Computed values

We ran HSE06 ΔSCF on r2SCAN geometries on a Ga atom (with a share of the trapped electrons; neighbours O at 1.91, 1.92 and 1.94 Å; nearest metal Zn at 2.51 Å; 1.72 Å from the defect) at an O vacancy holding one H (charge -1; as H on metal; the missing O was bonded to 1 Ga and 2 Zn; nearest metals Zn at 1.6 Å, Ga at 1.7 Å, Zn at 2.1 Å, Zn at 2.8 Å and Zn at 3.7 Å) in amorphous InGaZnO4 of low density (5.24 g/cm³) (remark: not checked against measurements; a learned potential made the glass; it may ionize in a larger cell; metals trap two of the electrons, and in HSE06 such forms are almost never as stable as charge +1; without the cell's charged background, about 0.2 eV higher per unit of positive charge) and found that its Ga 2p core-level binding energy shift relative to the Ga average in the defect-free film is -0.77 eV.